DFT results

1. MoSi2-type Ti₂Pd, Bi substituting for Ti, 25% Bi substitution: optB88-vdW mean density of states in a window of roughly ±0.4 eV centred on EF 0.997 states/eV per atom
2. Sc6CoAg2 [Amm2]: HISS mean density of states in a window of roughly ±0.4 eV centred on EF 0.886 states/eV per atom
3. TiWPt₂Si₄ [P4/mmm, tetragonal]: r²SCAN+D3(BJ) mean density of states in a window of roughly ±0.4 eV centred on EF 0.441 states/eV per atom
4. TaCo₂P₂ [P-3m1, trigonal]: TM mean density of states in a window of roughly ±0.4 eV centred on EF 0.561 states/eV per atom
5. Au₄Ag₄GaSn₁₅ [P1, triclinic]: rev-vdW-DF2 mean density of states in a window of roughly ±0.4 eV centred on EF 0.442 states/eV per atom
6. UIrGa₅ [P4/mmm, tetragonal], neutral missing Ir atom, cell size N_atoms = 28: TM (remark: doubtful: the cells may be in different spin or electronic states, so their differences needn't come from the stated change) mean density of states in a window of roughly ±0.4 eV centred on EF 0.793 states/eV per atom, net spin magnetisation per cell 4.862 μ_B
7. TaW₃N₄ [P-6m2, hexagonal], S substituting for N (next to 3 Ta and 3 W), 1 out of 16: v2-sregTM mean density of states in a window of roughly ±0.4 eV centred on EF 0.436 states/eV per atom
8. Sc2BiSe [R-3m], In substituting for Sc, 1 in 14: DFT-PBEsol mean density of states in a window of roughly ±0.4 eV centred on EF 0.478 states/eV per atom
9. bcc Fe [Im-3m, cubic], substitutional Ge, 1 out of 32: DFT-PBEsol mean density of states in a window of roughly ±0.4 eV centred on EF 0.908 states/eV per atom, spin polarisation of the electronic states near the Fermi level 31.23 %, net spin magnetisation per cell 65.18 μ_B, largest on-site spin moment 2.190 μ_B
10. Ba2PtCu [R3m], Rb substituting for Ba (site 1 of 2), 1 in 14: hybrid DFT (HSE06) mean density of states in a window of roughly ±0.4 eV centred on EF 0.564 states/eV per atom
11. Heusler ScCu₂Al, neutral Al antisite on the Cu site, cell size N_atoms = 32: hybrid DFT (HSE06) mean density of states in a window of roughly ±0.4 eV centred on EF 0.215 states/eV per atom
12. Ba₂CaTaO₆ [C2/m, monoclinic], Na substituting for Ca, 1 out of 4: optB88-vdW mean density of states in a window of roughly ±0.4 eV centred on EF 0.877 states/eV per atom
13. Pt₂Cu [P3m1, trigonal], neutral Pt antisite on the Cu site (next to 3 Cu and 9 Pt), cell size N_atoms = 36: hybrid DFT (HSE06) mean density of states in a window of roughly ±0.4 eV centred on EF 0.539 states/eV per atom
14. Ti₃TaC₂N₂ [R-3m, rhombohedral], Zr substituting for Ta, 1 out of 4: DFT (r2SCAN) mean density of states in a window of roughly ±0.4 eV centred on EF 0.355 states/eV per atom
15. SrPdIn₄ [P2₁/m, monoclinic]: hybrid DFT (HSE06) mean density of states in a window of roughly ±0.4 eV centred on EF 0.332 states/eV per atom
16. Au5Ag2 [C2/c]: DFT (r2SCAN) mean density of states in a window of roughly ±0.4 eV centred on EF 0.257 states/eV per atom
17. Ti₂Hf₂MoC₅ [R-3m, rhombohedral], neutral missing C atom (next to 3 Hf and 3 Mo), cell size N_atoms = 40: DFT-PBEsol mean density of states in a window of roughly ±0.4 eV centred on EF 0.242 states/eV per atom
18. HfB₂ [P-3m1, trigonal]: N12 mean density of states in a window of roughly ±0.4 eV centred on EF 0.093 states/eV per atom
19. Y₈NSe₃S₃ [R-3m, rhombohedral], neutral missing Se atom, cell size N_atoms = 30: hybrid DFT (HSE06) mean density of states in a window of roughly ±0.4 eV centred on EF 0.319 states/eV per atom
20. InAu₂Bi [Pm, monoclinic], neutral Au self-interstitial, cell size N_atoms = 24: BEEF-vdW mean density of states in a window of roughly ±0.4 eV centred on EF 0.375 states/eV per atom
21. Pt₇Cu [Fm-3m, cubic]: r²SCAN+rVV10 mean density of states in a window of roughly ±0.4 eV centred on EF 1.118 states/eV per atom
22. Mg₆AuBi₂ [P-62m, hexagonal], neutral Au antisite on the Bi site, cell size N_atoms = 27: DFT (r2SCAN) mean density of states in a window of roughly ±0.4 eV centred on EF 0.295 states/eV per atom
23. Mg₂CoZn₃ [R-3m, rhombohedral], neutral Mg antisite on the Zn site, cell size N_atoms = 24: PBEsol+SOC mean density of states in a window of roughly ±0.4 eV centred on EF 0.472 states/eV per atom
24. C15 ZrCo2 [Fd-3m]: DFT (LDA) mean density of states in a window of roughly ±0.4 eV centred on EF 1.274 states/eV per atom